DFT (r2SCAN) predicts that diffusion of S along the (112̄2)[11̄00] symmetric tilt GB in hcp Ru (remark: this method missed its lab check) has a ΔE for moving the solute from its most stable bulk Ru site to the segregation site (negative = downhill) of -0.88 eV.